First-principles data

According to rigid-ion Morse (force field), calcium magnesium dioxide (CaMgO2) (#59) (+1.6% biaxial strain parallel to (001)) has an elastic strain energy of 4.667 meV atom⁻¹ and an average in-plane stress (tensile positive) of 3.914 GPa. According to HSE06@PBE, Rb2HgSnTe4 (#121) has a calculated smallest valence-to-conduction band gap at the same k-point of 1.523 eV. At the GGA-PBEsol level, Cs2PtH4 (I4/mmm) shows a m_e* of 0.55 m0. According to r²SCAN, ordered CaAs0.25P2.75 (#1) (-1% biaxial strain parallel to (100)) has an a of 5.881 Å, a unit-cell parameter b of 7.732 Å, a c of 8.262 Å, a ρ of 2.703 g/cc, an average distance from each atom to its closest neighbor of 2.383 Å and a minimum first-shell distance around Ca of 2.918 Å.